ωB97X-D3(BJ) predicts that the transition state of the gas-phase protolysis WH2Cp2 + HBr → WHCp2Br + H2 (on the singlet surface) has a W-H distance (breaking bond) of 2.37 Å, a W-H Mayer bond order (breaking bond) of 0.17, a H-Br distance (breaking bond) of 2.38 Å, a H-Br Mayer bond order (breaking bond) of 0.03, a W-Br distance (forming bond) of 3.30 Å and a W-Br Mayer bond order (forming bond) of 0.46. r2SCAN+rVV10 predicts that the reaction (O)2BCl* + H2O → (O)2B(OH)* + HCl (co-reactant's ligand exchange; following O-H* + BCl3 → O-BCl2* + HCl and then O-H* + O-BCl2* → (O)2BCl* + HCl; the grafted B is bonded to two O of the surface) on a-SiO2 (4.1 OH/nm²) (A_cell = 1.45 nm²) (remark: one patch of a glass that a learned potential made) has a length of the new B-O bond in the product of 1.38 Å and a length of the new H-O bond in the product of 0.97 Å. r2SCAN ΔSCF gives a Ga atom (with a share of the trapped electrons; neighbours O at 1.83, 1.89 and 1.95 Å; nearest metal Ga at 2.52 Å; 1.42 Å from the defect) at an O vacancy (charge 0; the missing O was bonded to 3 Ga; nearest metals Ga at 1.4 Å, Ga at 1.8 Å, Ga at 2.2 Å, Ga at 2.8 Å and Ga at 3.0 Å) in non-crystalline Ga2O3 (remark: not checked against measurements; a learned potential made the glass) a core-level Ga 2p binding-energy shift (relative to its element's mean in the defect-free film) of -0.22 eV. rev-vdW-DF2 gives the band of the W-O stretch of O bonded to Mo and W (mixed with the Mo-O stretch of O bonded to Mo and W; one mode per cell) at the reacting site before the step MoO2Cl* → MoO2* + Cl* (earlier: MoO2Cl2 dissociates at its bond to Cl) on bare W(110) (1.1 nm² cell) (remark: other bonds also changed, which the equation doesn't show) a mean length of the stretching bonds of 1.961 Å. r2SCAN on r2SCAN+rVV10 geometries gives a surface Cu atom (bonded to 9 Cu, and to Si of the adsorbate; level with the adsorbate-free surface's top heavy atom; Cu-Cu 2.49 to 2.54 Å, Cu-adsorbate Si 2.83 Å) beside intact adsorbed SiF2 on clean Cu(111) surface (surface concentration Γ = 1.14 nm⁻²) a Bader charge of Cu (ground state) of 0.03 e and a Bader charge of Cu (with the core hole, counting its charge) of 0.52 e. HSE06-D3(BJ)//r2SCAN+rVV10 gives the reaction In(CH3)3(g) → In(CH3)2* + CH3* (dissociative adsorption; In(CH3)2 goes to the N atom and CH3 to the In atom) at two bonded surface atoms (bare In and bare N) on bare InN(11-20) surface (in-plane supercell area 1.40 nm²) (remark: not checked against measurements) a reaction energy (from the separated reactants to the product) of -2.33 eV. r2SCAN predicts that an In atom (bonded to 5 O; to 6 O without the defect; 2.48 Å from the defect) at an O vacancy holding one H (charge -1; as H on metal; the missing O was bonded to 2 In and 2 Zn; nearest metals Zn at 1.9 Å, In at 2.1 Å, Zn at 2.4 Å, In at 2.5 Å and Zn at 2.9 Å) in amorphous In-Zn mixed oxide with a molar In-to-Zn ratio of 1:2 (remark: not checked against measurements; a learned potential made the glass; it may ionize in a larger cell; metals trap two of the electrons, and in HSE06 such forms are almost never as stable as charge +1; includes a lasting rearrangement of the glass; without the cell's charged background, about 0.2 eV higher per unit of positive charge; with the core hole its sign may differ) has an initial-state In 1s binding-energy shift (relative to its element's mean in the defect-free film) of 0.34 eV and an initial-state In 1s binding-energy shift (relative to the same atom without the defect) of 0.36 eV. PBEsol on r2SCAN geometries predicts that a Zr_{Al} center in purple gold (AuAl2) (Fm-3m) (chemical potentials bounded by the elemental phases or spontaneous vacancy formation, competing compounds not considered) (remark: not checked against measurements) has a solution energy (Au-rich, Zr from bulk Zr) of 0.00 eV and a solution energy (Al-rich, Zr from bulk Zr) of 0.68 eV. r2SCAN with semicore states gives an In atom (bonded to 6 O at 2.08 to 2.26 Å) in amorphous oxide with a metal composition of In:Ga:Zn = 10:1:1 (quenched structure 5, no defects) (remark: such values missed their lab check, which had only other elements; a learned potential made the glass) a quadrupole coupling C_Q of ¹¹⁵In of -193 MHz. r2SCAN-D4/SMD//B3LYP-D4 with 12 explicit outer waters predicts that the ligand-exchange equilibrium [Pt(OH)4(H2O)2] + C2H3N3 ⇌ [Pt(C2H3N3)(OH)4(H2O)] + H2O in water (ligand, in any protonation state: 1,2,4-triazole) (remark: not checked against measurements, and ωB97M-V/SMD's mean absolute error on binding constants is 2.5 log units) has a log10 of the equilibrium constant at 25 °C of 8.2. r2SCAN gives a nearest-neighbor B_{C}–Al_{Si} pair in 4H-silicon carbide (ground-state structure at each charge state q) (remark: not checked against measurements) a lowest principal value of the elastic dipole (positive if it expands the crystal) (charge 0) of 1.8 eV, a middle principal value of the elastic dipole (positive if it expands the crystal) (charge 0) of 15.9 eV and a highest principal value of the elastic dipole (positive if it expands the crystal) (charge 0) of 16.8 eV. r2SCAN on r2SCAN+rVV10 geometries predicts that a C atom (in a molecule with no bond to the surface; bonded to 3 H and N; one of 8 alike) of intact adsorbed Ti(NMe2)4 on β-Si3N4(0001) surface with 6.0 NH2 and 6.0 NH groups per nm² (surface concentration Γ = 0.67 nm⁻²) has a Bader charge of C (ground state) of 0.39 e, a Bader charge of C (with the core hole, counting its charge) of -0.75 e, an adsorbate's gain of Bader electrons with the core hole (which overstates the charge transfer) of 0.06 and a range of the initial-state C 1s shifts over the like atoms (highest less lowest) of 0.45 eV. HSE06 on r2SCAN+rVV10 geometries gives AlN, layered hexagonal, buckling suppressed by constraint, cation-site dopants Zn (16.7%) and Hf (16.7%) (on a wurtzite-phase (0001) template at +2% epitaxial strain, single quasirandom Al32Zn8Hf8N48 supercell) (remark: not checked against measurements) an energy relative to the wurtzite film of 205.4 meV per formula unit. r2SCAN+rVV10 gives a neutral In atom on Si's site in H-covered Si(001)-2×1, strained by −3.0% in its plane (2.22 nm² cell) a mean length of the In atom's bonds to the host (in the top atomic layer) of 2.64 Å, a mean length of the In atom's bonds to the host (in the second atomic layer) of 2.55 Å, a mean length of the In atom's bonds to the host (in the third atomic layer (between the dimer rows)) of 2.54 Å, a mean length of the In atom's bonds to the host (in the third atomic layer (under a dimer row)) of 2.54 Å, a mean length of the In atom's bonds to the host (in the fourth atomic layer (between the dimer rows)) of 2.53 Å and a mean length of the In atom's bonds to the host (in the fourth atomic layer (under a dimer row)) of 2.50 Å. harmonic transition-state theory on RPBE//rev-vdW-DF2 gives the reaction Ru(acac)2(CO)2* → Ru(acac)2(CO)* + CO* on Ru(10-15) precovered with 5.9 NH per nm² (1.69 nm² cell, acac: acetylacetonate) (remark: the layer rearranges into a higher form than its reference, and a lower one may exist; the search may have missed a lower arrangement of the layer; the barrier may be far too high, as the top wasn't joined to the reactant; no saddle, as the path falls straight to the products; may be too fast, as any rise to the separated fragments isn't counted) a log10 of the reaction probability per collision from the gas (300 °C, if the layer doesn't block it) of -21.3. r2SCAN with HSE06 band edges predicts that Fe on Y's site in cubic Y2O3 (Ia-3) (on the 8a site with 6 O neighbours at a mean 2.28 Å) (remark: such peaks were too low in GaN; this method missed its lab check on levels) has an emission peak if radiative (hole capture at charge -1) of 2.45 eV. ωB97M-V//r2SCAN+rVV10 gives the reaction Hf* + 4 F* + 2 HBr(g) → Hf vacancy + HfF2Br2(g) + 2 HF(g) at a top Hf atom (originally bonded to 6 F; already out on the surface, 6.3 Å from its lattice site) on fluorinated monoclinic HfO2(-111), with 18.3 F per nm² (in a rebuilt form of the surface, 1.31 nm² cell) (remark: r2SCAN+rVV10 missed its lab check on which materials etch; the surface has many rebuilt forms, and lower ones may exist; the surface is metastable, as it has a lower form) an overall reaction energy per atom removed of 2.96 eV. rev-vdW-DF2 on r2SCAN+rVV10 geometries predicts that a single H atom on free-standing monolayer 1H-MoS2 with two S vacancies, one per face, as close together as possible (remark: r2SCAN+rVV10 missed the one such barrier measured; partly strain, at r2SCAN+rVV10's lattice constant) has an energy relative to the free atom (at the transition state for passing through) of -2.41 eV, an energy relative to ½ H2 (at the transition state for passing through) of 0.01 eV and an energy relative to an adatom on the pristine sheet (at the transition state for passing through) of -1.63 eV. HSE06-D3(BJ)//r2SCAN+rVV10 predicts that the ligand transfer F* + TiCl4 → Cl* + TiFCl3, which hands Cl to a top Al atom (originally bonded to 3 O and 3 F; already with 2 Cl in place of as many F) on fluorinated α-Al2O3(0001), with 15.3 F per nm² (1.37 nm² cell) (remark: r2SCAN+rVV10 missed its lab check on barriers; a higher saddle may lie on the way; a lower path may exist; a surface atom is also pulled from its site; the product has a lower form; the saddle may be that of another motion) has an overall barrier (largest rise from any state to a later one, desorption included) of 2.79 eV. ωB97M-V/SMD//B3LYP-D4 with no outer waters gives aqueous [Zr(C5H7O2)2(H2O)4]²⁺ (square antiprismatic, singlet, ligand bound by 4 carbonyl O; ligand, in any protonation state: acetylacetonate) an intrinsic atomic orbital charge on Zr of 1.77 e, a mean intrinsic atomic orbital charge per acetylacetonate ligand of -0.29 e, a mean intrinsic atomic orbital charge per water ligand of 0.20 e and an intrinsic atomic orbital charge on the most positive H of 0.442 e. r2SCAN ΔSCF on r2SCAN+rVV10 geometries predicts that a surface Ti atom (bonded to 11 Ti, and to Mo and Cl of the adsorbate; 0.3 Å below the adsorbate-free surface's top heavy atom) beside the adsorbed product of the step MoCl5 → MoCl4* + Cl* on bare Ti(0001) (coverage 0.84 per nm²) (remark: its lab check passed, but had no case like this; the product may have lower forms) has a core-level Ti 2p3/2 binding energy (from the Fermi level, calibrated to one measured line) of 453.38 eV, a core-level Ti 2p3/2 binding-energy shift (relative to the substrate's own line) of -0.35 eV, an initial-state part of the Ti 2p3/2 shift (relative to the substrate's own line) of -0.45 eV and a final-state (screening) part of the Ti 2p3/2 shift (relative to the substrate's own line) of 0.10 eV. rev-vdW-DF2 gives gaseous La(thd)3(bipy) (from the crystal with space group P-1, 2 formula units per primitive cell, hypothetical packing copied from the Dy analogue) a dipole moment of 6.49 D, a lowest harmonic wavenumber of 8 cm-1, a mean La-O bond length of 2.446 Å and a mean La-N bond length of 2.745 Å. HSE06 on r2SCAN geometries gives an In atom (bonded to 5 O; to 6 O without the defect; 2.55 Å from the defect) at an O vacancy holding one H (charge -1; as H on metal; the missing O was bonded to 3 In and 1 Zn; nearest metals In at 1.9 Å, In at 2.1 Å, In at 2.6 Å, Zn at 2.7 Å and In at 2.9 Å) in amorphous In-Zn mixed oxide with a molar In-to-Zn ratio of 2:1 (remark: such values missed their lab check, which had only other elements; a learned potential made the glass; it may ionize in a larger cell; metals trap two of the electrons, and in HSE06 such forms are almost never as stable as charge +1) a quadrupole coupling C_Q of ¹¹⁵In of -219 MHz. DD-PBE0 on HSE06 geometries gives a nearest-neighbor Se_{Si}–Ge_{Si} pair in silicon-I (charge +1, spin 1/2, about C3v symmetry, nucleus: Si with 4 Si at 2.35 to 2.36 Å, 9.96 Å from the atom with the most spin, mean of 3 alike) (remark: probably depends on the cell's size; the isotropic part lacks core polarization) an isotropic ²⁹Si hyperfine coupling a of -12.8 MHz and an axial ²⁹Si hyperfine coupling b (A∥ = a + 2b) of -0.38 MHz. r2SCAN predicts that amorphous Al3O3N with one added W atom (ground-state site in each structural model, averaged over models) (remark: not checked against measurements; a learned potential made the glass) has a transition level above valence band (+4/+3) of 1.27 eV, a transition level above valence band (+3/+1) of 2.25 eV and a transition level above valence band (+1/0) of 2.73 eV. LAK on r2SCAN geometries gives an H atom (of a hydroxyl; nearest O at 0.978 and 2.36 Å; its O has Ga at 1.98 Å (which has 4 O), In at 2.17 Å (6 O)) at interstitial H (charge -1; as a hydroxyl; nearest metals Ga at 2.4 Å, In at 2.5 Å, In at 2.8 Å, In at 3.0 Å and In at 3.6 Å) in amorphous oxide with a metal composition of In:Ga:Zn = 3:2:1 (remark: such values missed their lab check, which had only other elements; a learned potential made the glass; it may ionize in a larger cell; metals trap two of the electrons, and in HSE06 such forms are almost never as stable as charge +1) a quadrupole coupling C_Q of ²H of 0.263 MHz and a field-gradient asymmetry η of 0.09. rev-vdW-DF2 predicts that ethyl mercaptan (C2H5SH) on a bare (100)-oriented TiC substrate (coverage 0.82 per nm², reacted: split into C2H5S (on C and Ti) and H (on C), 1 S-H bond opened) (remark: the same calculation in r2SCAN+rVV10 missed its lab check; other products may be lower) has a reactive adsorption energy from the gas (negative if exothermic) of -1.46 eV. r2SCAN+rVV10 gives F-substituted rutile GeO2(110) (initially bare, 2.8 O/nm² replaced, 2 F per O) (1.07 nm² slab cell) (remark: sensitive to the slab's thickness) a mean Bader charge (added F bonded to 2 Ge) of -0.72 e and a mean F-Ge bond length (added F bonded to 2 Ge) of 1.922 Å. binary-encounter-Bethe (BEB) theory on G0W0 levels//ωB97X-D3(BJ) predicts that gaseous ZrCl2(OMe)2 (name: dichlorodimethoxozirconium) (remark: not checked against measurements) has a total electron-impact ionization cross section at 100 eV of 20.2 Å², a total electron-impact ionization cross section at 200 eV of 16.2 Å², a total electron-impact ionization cross section at 500 eV of 9.55 Å² and a total electron-impact ionization cross section at 1000 eV of 5.80 Å². binary-encounter-Bethe (BEB) theory on G0W0 levels//ωB97X-D3(BJ) gives gaseous Zn(NHMe)2 (name: bis(methylamido)zinc) (remark: not checked against measurements) a total electron-impact ionization cross section at 10 eV of 0.498 Å², a total electron-impact ionization cross section at 12 eV of 1.15 Å², a total electron-impact ionization cross section at 15 eV of 2.50 Å², a total electron-impact ionization cross section at 20 eV of 5.36 Å², a total electron-impact ionization cross section at 30 eV of 9.57 Å² and a total electron-impact ionization cross section at 50 eV of 13.3 Å². ωB97M-V/SMD//B3LYP-D4 predicts that the first transition state of Si-Ge bond scission in Si(OH)3-GeH3 (cluster model of SiGe) by acid hydrolysis with H3O⁺ in water (3 further explicit waters, etchant at 1 mol/L, associative path; at this point: Si-O forms) has a Si-Ge Wiberg bond order (bond to the leaving group) of 0.89, an intrinsic atomic orbital charge on the central Si of 1.55 e, an intrinsic atomic orbital charge on the leaving Ge of 0.15 e and a Si-O Wiberg bond order (forming bond) of 0.23. r2SCAN gives an O atom (bonded to 2 In and 2 Ga; to 2 In and 1 Ga without the defect; 3.27 Å from the defect) at interstitial H (charge -1; as H on metal; nearest metals Ga at 1.7 Å, In at 1.9 Å, Ga at 3.0 Å, Ga at 3.3 Å and In at 3.3 Å) in amorphous In-Ga mixed oxide with a molar In-to-Ga ratio of 1:2 (remark: not checked against measurements; a learned potential made the glass; usually not the lowest form at this charge; without the cell's charged background, about 0.2 eV higher per unit of positive charge; with the core hole its sign may differ) an initial-state O 1s binding-energy shift (relative to its element's mean in the defect-free film) of -0.12 eV and an initial-state O 1s binding-energy shift (relative to the same atom without the defect) of -0.39 eV.